Simulation summary

Crystal, Symmetry, System, Method, Remark, Result
calcium vanadium oxide (Ca5V3O13), "P6_3/m, #176", -, r2SCAN+U, -, calculated E_g (direct) 1.93 eV
SrBON, "P2_1/c, #14", -, "r2SCAN+U ΔSCF, scaled to measurement", -, est. first 4f-to-5d transition energy of Ce(III) in absorption 3.23 eV
zinc osmium tungsten oxide (Zn7OsW8O32), "P2, #3", -, r2SCAN+U, -, G-modulus 60 GPa; modulus of elasticity 160 GPa
RuReSiO8, C2221, -, HSE, -, calculated E_g (direct) 2.23 eV; calculated band-gap energy (incl. SOC) 2.18 eV
thallium neodymium telluride (TlNd4Te3), "I4/mmm, #139", -, r2SCAN+rVV10, -, density ρ 7.58 g/cm^3; decomposition energy (negative if stable) -11 meV/atom; density of states at the Fermi energy 0.31 per eV per atom
molybdenum nitride (Mo3N4), "Pm-3m, #221", (110)-oriented surface, GGA-PBEsol, perhaps lowered by a distortion, surface energy per unit area 1.17 J m⁻²
smirnite (Bi2O5Te), -, interstitial H, the study of a defect in DD-RSH-CAM (with r2SCAN+rVV10's lattice and size correction), -, "defect acceptor ionization energy E_A − E_V from DD-RSH-CAM 3.65 eV; depth of the deepest CTL from the closest band edge (DD-RSH-CAM functional) 0.43 eV; DD-RSH-CAM donor level of H_i below the conduction band minimum 0.43 eV; ΔE_form(H_i, q = +1, E_F = E_VBM) from DD-RSH-CAM with a H2(g) reservoir -2.35 eV"
magnesium cadmium tin telluride (Mg18Cd5SnTe24), "P2, #3", -, HSEsol, -, cell volume per atom 33.7 Å³ per atom
Zn8P2SeS3Br2, "P1, #1", -, HSE, -, calculated band-gap energy 2.74 eV
Ga2Ge2O7, P21/c, -, r2SCANh, -, calculated E_g (direct) 4.38 eV; density ρ 5.06 g/cm^3; decomposition energy (negative if stable) 54 meV/atom
strontium magnesium bismuth iodide (SrMgBiI), "P-3m1, #164", -, r2SCAN+rVV10, -, bulk modulus B 21 GPa
indium telluride (InTe), "Fm-3m, #225", -, r2SCAN+rVV10, -, G-modulus 16 GPa; modulus of elasticity 44 GPa
titanium ruthenium tin silicide (Ti2Ru4SnSi), "P4/mmm, #123", -, HSE, -, calculated E_g (direct) 0.75 eV; calculated band-gap energy (incl. SOC) 0.71 eV
Ca2IrN, Cmcm, -, DFT-LDA, -, net spin moment 0.00 Bohr magnetons per atom
ErPt2Al3, P6/mmm, -, r²SCAN, -, bulk modulus B 146 GPa
La5Re2Si2Sb2O3Br, P4/nmm, -, r2SCAN+rVV10, the magnetic order is undecided, largest site-resolved magnetic moment 0.14 μB; μ_0M_s 0.00 T; magnitude of the spin polarisation P at the Fermi energy 0.00 %; energy of the lowest non-ferromagnetic order relative to the ferromagnetic state 0.0 meV per magnetic atom
SrBa3Te2Se2, "R-3m, #166", -, HSE, -, calculated band-gap energy 2.32 eV
sodium thallium silver sulfide (NaTl5Ag4S10), "I-4, #82", -, r2SCAN+rVV10, -, net spin moment 0.00 Bohr magnetons per atom
rubidium lithium oxide (RbLiO), "P4/nmm, #129", (001)-oriented surface, "HSE06, as a correction to r2SCAN", -, ionisation energy (IE) of the most stable crystal face calculated with HSE06 1.57 eV; EA (HSE06) -0.18 eV
TlInCl2, P213, -, r2SCAN+rVV10, -, net spin moment 0.00 Bohr magnetons per atom
cesium platinum gallium sulfide (Cs6PtGa4S10), "P-1, #2", (101)-oriented surface, r²SCAN, -, surface energy per unit area 0.18 J m⁻²
HfSiSe(001) slab, "P4/nmm, #129", -, r²SCAN, -, surface energy per unit area 0.08 J m⁻²
PbAu2O4, I41/a, -, G0W0 with spin-orbit coupling, -, calculated band-gap energy 1.66 eV
magnesium scandium oxide (Mg2Sc2O5), "R-3m, #166", -, r2SCAN+rVV10, -, net spin moment 0.00 Bohr magnetons per atom
Li6TeS2, "Immm, #71", -, an optimally tuned hybrid (PBE-based), -, tuned fraction of short-range exact exchange 45.2 %; spatial spread of the Wannier orbital on which the hybrid functional is tuned 2.70 Å²
calcium tantalum oxide (CaTa2O6), "Pbcn, #60", (211)-oriented surface, r²SCAN, -, surface energy per unit area 1.10 J m⁻²
Li2Sc3Zr5N9, Pm, -, r²SCAN, -, density ρ 5.24 g/cm^3; decomposition energy (negative if stable) 96 meV/atom; atomisation energy per atom 6.35 eV atom⁻¹; density of states at the Fermi energy 0.24 per eV per atom
Be27PoS26, "P3m1, #156", -, G0W0 with spin-orbit coupling, -, calculated band-gap energy 3.73 eV
KGd3O2NI3, C2/m, -, HSEsol, -, formation energy from the elements -2.37 eV atom⁻¹
barium arsenide (BaAs), "P-62m, #189", (11-20)-oriented surface, r²SCAN, may be polar, surface energy per unit area 0.68 J m⁻²
Sn2(OH)Cl2F3, P1, "scheme: MBD-FI, parts: layers", HSE06 without dispersion (on r2SCAN+rVV10's structures), -, exfoliation energy per unit area from dispersion-uncorrected HSE06 18.4 meV/Å^2
cadmium beryllium telluride (CdBe31Te32), "P-43m, #215", -, r²SCAN, -, net spin moment 0.00 Bohr magnetons per atom